DFT results

Task: estimate the r2SCAN result for a Ga atom (bonded to 4 O; 3.77 Å from the defect) at an O vacancy holding one H (charge -1; as H on metal; the missing O was bonded to 3 In and 1 Zn; nearest metals Zn at 1.6 Å, In at 1.9 Å, In at 2.4 Å, In at 2.4 Å and Ga at 3.5 Å) in InGaZnO4 with an amorphous structure (remark: such values missed their lab check; a learned potential made the glass; metals trap two of the electrons, and in HSE06 such forms are almost never as stable as charge +1).
Answer: ⁷¹Ga NMR quadrupolar coupling parameter C_Q 10.2 MHz and asymmetry η_Q of the quadrupole coupling tensor 0.69